Calculated properties

formula & method & theoretical minimum direct band gap [eV] & measured \\
\hline
cinnabar (mercuric sulfide) & HSE06+D3(BJ) & 2.321 & band gap 2.0 eV (α (cinnabar, hexagonal)) \\